First-principles data

When In₂NAs (P4̄m2, #115) (-1.6% biaxial strain in the (001) plane) is calculated with PBEsol, the mean density of states in a window of roughly ±0.2 eV centred on EF is 0.230 states/eV per atom, the average band velocity magnitude at EF is 3.139 10⁵ m/s, the total energy per atom referenced to zero strain is 3.189 meV atom⁻¹ and the mean in-plane stress (negative in compression) is -1.498 GPa.
We ran HISS on BaAgZn₂ (R3m, #160) and found that its mean density of states in a window of roughly ±0.2 eV centred on EF is 0.457 states/eV per atom and its average band velocity magnitude at EF is 6.967 10⁵ m/s.
When Pt2Mo-type VNi₂ (-1.6% biaxial strain in the (010) plane) is calculated with AM05, the mean density of states in a window of roughly ±0.2 eV centred on EF is 0.841 states/eV per atom and the average band velocity magnitude at EF is 3.638 10⁵ m/s.
When SrAg₂GaZn (Imm2, #44) is calculated with PBEsol, the mean density of states in a window of roughly ±0.2 eV centred on EF is 0.469 states/eV per atom, the GH is 9.42 GPa, the VRH-averaged elastic modulus E is 26.90 GPa, the Drude ħω_p (rms average over x, y and z) is 5.283 eV, the directionally averaged resistivity–mean free path product is 13.12 10⁻¹⁶ Ω m² and the νH is 0.428.
When Ti₃WZn₂ (P4/mmm, #123) is calculated with HSE06, the mean density of states in a window of roughly ±0.2 eV centred on EF is 0.560 states/eV per atom.
We ran r²SCAN-L on Ba2AgCuS4 (P4/mmm) and found that its mean density of states in a window of roughly ±0.2 eV centred on EF is 0.358 states/eV per atom.
We ran vdW-DF-cx on Mg₂ScSn (P4/mmm, #123) (+2.4% biaxial strain in the (001) plane, other dimensions held) and found that its mean density of states in a window of roughly ±0.2 eV centred on EF is 0.400 states/eV per atom, its average band velocity magnitude at EF is 6.098 10⁵ m/s, its total energy per atom referenced to zero strain is 11.09 meV atom⁻¹ and its mean in-plane stress (negative in compression) is 3.353 GPa.
When Rh₄TiAl₅ (P4/mmm, #123) (on the lattice of Rh4CuAl5) is calculated with PBEsol, the mean density of states in a window of roughly ±0.2 eV centred on EF is 0.307 states/eV per atom.
When BaZn (Pm3̄m, #221) is calculated with HSE06, the mean density of states in a window of roughly ±0.2 eV centred on EF is 0.654 states/eV per atom and the average band velocity magnitude at EF is 6.928 10⁵ m/s.
When Ni₂In₂SnSb (P4̄m2, #115) is calculated with HSE06, the mean density of states in a window of roughly ±0.2 eV centred on EF is 0.332 states/eV per atom.
We ran r²SCAN+D3(BJ) on SnSTe (R3̄m, #166) (on the lattice of TiSTe) and found that its mean density of states in a window of roughly ±0.2 eV centred on EF is 0.441 states/eV per atom.
When ZnGePAs (R3m, #160) (at 2 GPa) is calculated with PBEsol, the mean density of states in a window of roughly ±0.2 eV centred on EF is 0.078 states/eV per atom.
When HfRuIrTl (F-43m) is calculated with HSE06, the mean density of states in a window of roughly ±0.2 eV centred on EF is 0.083 states/eV per atom.
We ran AM05 on ZrTiV₄ (F4̄3m, #216) and found that its mean density of states in a window of roughly ±0.2 eV centred on EF is 2.026 states/eV per atom.
We ran HSE12s on L12 TiAl3 (Pm-3m) and found that its mean density of states in a window of roughly ±0.2 eV centred on EF is 0.494 states/eV per atom and its average band velocity magnitude at EF is 5.860 10⁵ m/s.
We ran SOGGA on HfPtZn₂ (Fm3̄m, #225) and found that its mean density of states in a window of roughly ±0.2 eV centred on EF is 0.367 states/eV per atom and its average band velocity magnitude at EF is 4.122 10⁵ m/s.
We ran LDA on RhCu₂Ga (P4/mmm, #123) (+3% uniaxial strain along [110], other dimensions held) and found that its mean density of states in a window of roughly ±0.2 eV centred on EF is 0.236 states/eV per atom, its average band velocity magnitude at EF is 6.489 10⁵ m/s, its total energy per atom referenced to zero strain is 10.78 meV atom⁻¹ and its uniaxial stress σ (positive in tension) is 9.090 GPa.
We ran r²SCAN+rVV10 on SnMoS4 (Cm) and found that its mean density of states in a window of roughly ±0.2 eV centred on EF is 0.294 states/eV per atom.
When MnCo₅P (P4/mmm, #123) is calculated with PBEsol+SOC, the mean density of states in a window of roughly ±0.2 eV centred on EF is 1.075 states/eV per atom, the maximum local spin moment is 1.372 Bohr magnetons and the maximum magnitude of the site-projected orbital moment is 0.021 Bohr magnetons.
We ran vdW-DF2 on CdZn2WAs4 (I-42m) (on the lattice of MgZn2WAs4) and found that its mean density of states in a window of roughly ±0.2 eV centred on EF is 0.262 states/eV per atom.
When CuInPd (P2₁/m, #11) is calculated with LDA, the mean density of states in a window of roughly ±0.2 eV centred on EF is 0.268 states/eV per atom.
We ran PBEsol+SOC on Y3PtNi2 (P4/mmm) and found that its mean density of states in a window of roughly ±0.2 eV centred on EF is 0.656 states/eV per atom.
We ran LDA on MnIr₈ (I4/mmm, #139) and found that its mean density of states in a window of roughly ±0.2 eV centred on EF is 0.864 states/eV per atom, its spin polarisation near the Fermi level is 1.98 % and its maximum local spin moment is 1.958 Bohr magnetons.
When Hf₃BN₂ (Immm, #71) is calculated with r2SCAN, the mean density of states in a window of roughly ±0.2 eV centred on EF is 0.205 states/eV per atom.
We ran HSEsol on Y2Ag2Te (P-6m2) (on the lattice of Y2Cu2Te) and found that its mean density of states in a window of roughly ±0.2 eV centred on EF is 0.464 states/eV per atom.
We ran WC on Mg2Sc6CO (Fm-3m) and found that its mean density of states in a window of roughly ±0.2 eV centred on EF is 1.128 states/eV per atom.
When AgZn₂ (P3̄m1, #164) (on the lattice of PtZn2) is calculated with LDA, the mean density of states in a window of roughly ±0.2 eV centred on EF is 0.256 states/eV per atom and the average band velocity magnitude at EF is 11.79 10⁵ m/s.
We ran r²SCAN+D3(BJ)-ATM+SOC on CaRh₃InGe (P6̄m2, #187) (remark: doubtful) and found that its mean density of states in a window of roughly ±0.2 eV centred on EF is 0.631 states/eV per atom.
When Ta₅Ru (Cmmm, #65) (+3% uniaxial strain along [100]) is calculated with PBEsol, the mean density of states in a window of roughly ±0.2 eV centred on EF is 0.748 states/eV per atom, the total energy per atom referenced to zero strain is 9.257 meV atom⁻¹ and the uniaxial stress σ (positive in tension) is 6.375 GPa.
We ran OFR2 on MnIrGa (I4mm, #107) (on the lattice of MnCoGa) and found that its mean density of states in a window of roughly ±0.2 eV centred on EF is 0.870 states/eV per atom, its average band velocity magnitude at EF is 2.571 10⁵ m/s, its spin polarisation near the Fermi level is 3.25 % and its maximum local spin moment is 2.886 Bohr magnetons.
When HfAgZn2 (Fm-3m) is calculated with WC, the mean density of states in a window of roughly ±0.2 eV centred on EF is 0.470 states/eV per atom and the average band velocity magnitude at EF is 5.178 10⁵ m/s.
We ran r2SCAN on Ag₂Cu₂InSn (I4mm, #107) and found that its mean density of states in a window of roughly ±0.2 eV centred on EF is 0.346 states/eV per atom.